Computed values

Calculations on Cu2SiS3 in Cmc21 (temperature: 300, grain: 30) with r2SCAN+rVV10 yield a lattice thermal conductivity in its best direction at 300 K by the Boltzmann equation in r2SCAN of 6.93 W/(m K), a mean lattice thermal conductivity with one isotope of each element at 300 K by the Boltzmann equation in r2SCAN of 6.52 W/(m K), a share of the heat-carrying phonons' scattering that is by four-phonon collisions at 300 K by the Boltzmann equation in r2SCAN of 14.0 %, a free path beyond which half of the heat is carried at 300 K by the Boltzmann equation in r2SCAN of 198.4 nm, a lattice thermal conductivity along a at 300 K by the Boltzmann equation in r2SCAN of 6.25 W/(m K) and a lattice thermal conductivity along b at 300 K by the Boltzmann equation in r2SCAN of 6.28 W/(m K). As measured, it has a thermal conductivity of 2.3 W/(m K) (high-temperature form, 300 K).
With r2SCAN+rVV10, we obtain for Rb$_2$Sn$_2$O$_3$ in Pnma, orthorhombic a lattice thermal conductivity in its best direction at 300 K by the Boltzmann equation in r2SCAN of 1.96 W/(m K).
With r2SCAN, we obtain for OsSn in P2$_1$3, cubic a lattice thermal conductivity in its best direction at 300 K by the Boltzmann equation in r2SCAN of 3.41 W/(m K) and a rise in the lattice thermal conductivity in r2SCAN at 300 K with one isotope of each element of 0.8 %.
With r2SCAN, we obtain for Al5O6(BO3) in Cmc21 a lattice thermal conductivity in its best direction at 300 K by the Boltzmann equation in r2SCAN of 11.60 W/(m K).
Calculations on Al$_7$BN$_8$ in Cm, monoclinic with r2SCAN yield a lattice thermal conductivity in its best direction at 300 K by the Boltzmann equation in r2SCAN of 57.93 W/(m K).
Calculations on Ga11O15N in P1 with r2SCAN yield a lattice thermal conductivity in its best direction at 300 K by the Boltzmann equation in r2SCAN of 14.33 W/(m K).
Calculations on Cs$_2$HfS$_3$ in Cmcm, orthorhombic with r2SCAN+rVV10 yield a lattice thermal conductivity in its best direction at 300 K by the Boltzmann equation in r2SCAN of 1.24 W/(m K) and a rise in the lattice thermal conductivity in r2SCAN with dispersion forces at 300 K with one isotope of each element of 1.47 %.
With r2SCAN+rVV10, we obtain for Sr$_2$AsCl in R$\bar{3}$m, rhombohedral a lattice thermal conductivity in its best direction at 300 K by the Boltzmann equation in r2SCAN of 2.08 W/(m K).